| Formula | Case | Theory | Maximum harmonic frequency ω_max [cm⁻¹] |
|---|---|---|---|
| Ce(C2O4)(H2O)7⁺ (aq) | capped square antiprismatic, doublet, ligand bound by 2 carboxyl O; ligand, in any protonation state: oxalate | B3LYP-D4/C-PCM with no outer waters | 3842 |
| Hf(C6H5O7)(H2O)5⁺ (aq) | square antiprismatic, singlet, ligand bound by 1 alcohol O and 2 carboxyl O, protonated at carboxyl O; ligand, in any protonation state: citrate | B3LYP-D4/C-PCM with no outer waters | 3825 |
| aqueous species Ge(C6H5O)(OH)4⁻ | trigonal bipyramidal, singlet, ligand bound by 1 phenolic O; ligand, in any protonation state: phenolate | B3LYP-D4/C-PCM with no outer waters | 3810 |
| [Hf(C7H4O3)(OH)4]²⁻ in aqueous solution | octahedral, singlet, ligand bound by 1 carboxyl O and 1 phenolic O; ligand, in any protonation state: salicylate | B3LYP-D4/C-PCM with no outer waters | 3843 |